DFT results

Calculations on an added bromine atom in amorphous Ti42Si8N50 (without quantum tunnelling, averaged across cells) with RPBE + harmonic transition-state theory on rescaled r²SCAN geometries and vibrations (remark: not checked against measurements; the glass itself settled at a site, which makes this unsure; a most stable site has a host atom moved to another place, and a lower one may have been missed; an unconverged hop may be higher; leaves out a cell with no converged saddle; for H in metallic glasses such barriers are mostly above the measured ones; a learned potential made the glass; may be off by several orders of magnitude) yield a log₁₀[D(25 °C)/(m²/s)] of -81.4, a log₁₀[D(100 °C)/(m²/s)] of -66.4 and a log₁₀[D(400 °C)/(m²/s)] of -40.0.

With HSE06 on r²SCAN geometries, we obtain for an O atom (bonded to 3 In and 1 Ga; 3.35 Å from the defect) at an O vacancy with one H 3.7 Å away (charge -1; as H on metal; the missing O was bonded to 2 In and 1 Ga; the metals nearest to the vacant site are In at 2.0 Å, In at 2.0 Å, In at 3.4 Å, In at 3.4 Å and In at 3.5 Å) in indium gallium oxide (amorphous, 3 In per 1 Ga) (remark: such values missed their lab check; a learned potential made the glass; metals trap two of the electrons, and in HSE06 such forms are almost never as stable as charge +1) a C_Q (e²qQ/h) of ¹⁷O of 1.93 MHz.

With PBEsol + Kubo-Greenwood, we obtain for randomly placed Cl atoms on Al sites in Cu-Al compound CuAl2 (I4/mcm) (4% of Al sites, equivalent to 2.9 per 100 total lattice sites, no thermal vibrations, isotropic average) (remark: many defects may have changed form on relaxing) a ρ_res of 31.6 μΩ-cm and a residual electrical resistivity normalized by defect concentration of 11 μΩ cm per % of sites.

Calculations on a Zn atom (bonded to 4 O; 2.93 Å from the defect) at an O vacancy holding one H (charge +1; as H on metal; the missing O was bonded to 4 In; nearest metals In at 2.1 Å, In at 2.2 Å, In at 2.4 Å, In at 2.7 Å and Zn at 3.0 Å) in non-crystalline In–Ga–Zn oxide with [In]:[Ga]:[Zn] = 2:1:3 with HSE06 on r²SCAN geometries (remark: such values missed their lab check; a learned potential made the glass) yield a ⁶⁷Zn C_Q of 22.1 MHz.